DFT results

reaction of Si(OH)3(OSiF(OH)2) with H3PO4 in water to give Si(OH)3(OP(O)(OH)2) and SiF(OH)3, undissociated molecules at 1 mol/L in pure water, no explicit solvent by PBE0-D3(BJ)/SMD//B3LYP-D4 (remark: checked against only a few measurements) => G(products) − G(reactants) at 25 °C 9.2 kJ/mol
H3PO4 + Se(GeH3)(GeH2OH) reaction yielding P(O)(OH)2(OGeH2OH) + SeH(GeH3) in water, undissociated molecules at 1 mol/L in pure water, no explicit solvent by LC-ωPBE-D3(BJ)/SMD//B3LYP-D4 (remark: checked against only a few measurements) => G(products) − G(reactants) at 25 °C 10.4 kJ/mol
the aqueous reaction Si(OH)(NH2)2(OSiH3) + H2O2 → Si(OH)(NH2)2(OOH) + SiH3(OH), undissociated molecules at 1 mol/L in pure water, no explicit solvent by ωB97M-V/C-PCM//B3LYP-D4 (remark: checked against only a few measurements) => G(products) − G(reactants) at 25 °C 25.0 kJ/mol
aqueous-phase reaction [Si(O)(OSiH3)3]⁻ + HF → [Si(O)F(OSiH3)2]⁻ + SiH3(OH), undissociated molecules at 1 mol/L in pure water, no explicit solvent by PBE0-D3(BJ)/SMD//B3LYP-D4 (remark: checked against only a few measurements; the continuum hydrates HF too weakly; continuum solvation is poor at so high a charge) => G(products) − G(reactants) at 25 °C -34.9 kJ/mol
the aqueous reaction H2O2 + W(O)2(OH)(NHW(O)2(OH)) → W(O)2(OH)(NH2) + W(O)2(OH)(OOH), undissociated molecules at 1 mol/L in pure water, no explicit solvent by r2SCAN-D4/SMD//B3LYP-D4 (remark: checked against only a few measurements) => G(products) − G(reactants) at 25 °C -47.6 kJ/mol
S(O)2(OH)(OOH) + GeH(GeH3)3 reaction yielding H2SO4 + GeH(GeH3)2(OGeH3) in water, undissociated molecules at 1 mol/L in pure water, no explicit solvent by r2SCAN-D4/SMD//B3LYP-D4 (remark: checked against only a few measurements) => G(products) − G(reactants) at 25 °C -343.5 kJ/mol
HBr + AlCl2(AsH2)(H2O) reaction yielding AsH3 + AlBrCl2(H2O) in water, undissociated molecules at 1 mol/L in pure water, no explicit solvent by LC-ωPBE-D3(BJ)/SMD//B3LYP-D4 (remark: checked against only a few measurements) => G(products) − G(reactants) at 25 °C -102.4 kJ/mol
H2O2 + Si(OH)3(SiH2F) reaction yielding H2O + Si(OH)3(OSiH2F) in water, undissociated molecules at 1 mol/L in pure water, no explicit solvent by r2SCAN-D4/SMD//B3LYP-D4 (remark: checked against only a few measurements) => G(products) − G(reactants) at 25 °C -573.4 kJ/mol